First-principles data

Within PBEsol, IrRbS2 (#194) is found to have a Debye temperature from elastic constants of 300.4 K.